Computed values

At the DFT (PBEsol) level, Sc2InN3 (space group P-3m1) shows a theoretical smallest direct gap of 2.049 eV.